Simulation summary

| Compound | Case | Functional | Remark | Result |
|---|---|---|---|---|
| amorphous InGaO_x (In/Ga = 2/1) | In atom (bonded to 5 O; 3.57 Å from the defect) at an O vacancy holding two H (charge +2; as one H on metal and a hydroxyl; the missing O was bonded to 2 In and 1 Ga; nearest metals Ga at 1.9 Å, In at 2.2 Å, In at 2.2 Å, In at 3.4 Å and In at 3.7 Å) | r2SCAN | such values missed their lab check, which had only other elements; a learned potential made the glass | ¹¹⁵In nuclear quadrupole coupling constant (C_Q) -176 MHz; asymmetry η_Q of the quadrupole coupling tensor 0.48 |
| amorphous InZnO_x (In/Zn = 5/1) | In atom (bonded to 5 O; to 4 O without the defect; 2.99 Å from the defect) at an O vacancy (charge +2; the missing O was bonded to 3 In; nearest metals In at 2.3 Å, In at 2.5 Å, In at 3.0 Å, In at 3.6 Å and In at 3.7 Å) | HSE06 on r2SCAN geometries | such values missed their lab check, which had only other elements; a learned potential made the glass; includes a lasting rearrangement of the glass | ¹¹⁵In nuclear quadrupole coupling constant (C_Q) -305 MHz |